Calculated properties

Formula	Symmetry	Method	Spin polarisation of the current, negative for the minority spin [%]	Lowest plasma frequency of any direction [eV]	Highest plasma frequency of any direction [eV]	Resistivity times mean free path [10⁻¹⁶ Ω m²]	Resistivity times mean free path, along the best axis [10⁻¹⁶ Ω m²]	Root-mean-square Fermi velocity [10⁵ m/s]
CsHfZr$_{3}$As$_{2}$Te$_{4}$	Pm, monoclinic	r²SCAN	0.00	0.33	3.68	32.8	20.4	5.05